crystal & symmetry & case & method & remark & result \\
\hline
CuAu-I ordered InGaAs$_2$ & P-4m2, #115 & Re$_\text{Ga}$, chemically ordered alloy, most stable configuration at every charge state & hybrid DFT (HSE06) & not checked against measurements & relaxation volume (charge +1, Fermi level at the valence band top) 0.2 Å³; relaxation volume (charge +1, Fermi level at the conduction band bottom) 16.9 Å³; slope of the formation energy with tensile biaxial strain in the (001) plane (charge +1, Fermi level at the valence band top) -30 meV/%; slope of the formation energy with tensile strain under uniaxial stress along [100] of the tetragonal cell (charge +1, Fermi level at the valence band top) -15 meV/% \\
silver & Fm-3m, #225 & Cl$_\text{i}$, lowest-energy site, Cl coordinated by 6 Ag & DFT (r2SCAN) & rough, from a coarse k-mesh & relaxation volume 32.6 Å³ \\
rutile germanium dioxide & P4$_2$/mnm, #136 & Ga$_\text{Ge}$–Si$_\text{Ge}$ pair, global-minimum configuration found for each charge state & hybrid DFT (HSE06) & not checked against measurements & relaxation volume (charge 0) -0.7 Å³ \\
monoclinic zirconia & - & Ta$_\text{Zr}$–V$_\text{O}$ pair, global-minimum configuration found for each charge state & DD-r2SCAN & not checked against measurements & relaxation volume (charge -1, Fermi level at the valence band top) -3.8 Å³; relaxation volume (charge -1, Fermi level at the conduction band bottom) -4.1 Å³; slope of the formation energy with tensile biaxial strain in the (001) plane (charge -1, Fermi level at the valence band top) -25 meV/%; slope of the formation energy with tensile strain under uniaxial stress along [100] (charge -1, Fermi level at the valence band top) -16 meV/% \\